First-principles data

When a sheet of SiTe (R-3m) (1 layer) is calculated with r²SCAN+rVV10, the mean distance to the nearest neighbour is 2.669 Å, the height between the outermost atoms is 4.475 Å and the lattice constant a is 3.857 Å.
When cubic TaNb$_{3}$Ni$_{16}$Al$_{4}$ (P$\bar{4}$3m) is calculated with BEEF-vdW (remark: doubtful: it includes the strain energy of another functional's geometry), the energy of mixing from NbNi4Al and TaNi4Al in the F-43m structure is -0.352 meV/atom.
When Sb replacing Te in orthorhombic Cd$_{7}$S$_{3}$Se$_{2}$Te$_{2}$ (Imm2) (substitution level 1/4) is calculated with r²SCAN+D3(BJ)-ATM (remark: doubtful), the net spin moment of the cell is 0.111 μB and the largest spin moment on one atom is 0.031 μB.
We ran hybrid DFT (HSE06) on a (10$\bar{1}$0)-oriented film of Zr$_{6}$VGa$_{2}$ (~13 Å thick, indexed on the ordered crystal's axes, outermost Ga replaced by In) and found that its theoretical band gap is 0.00 eV.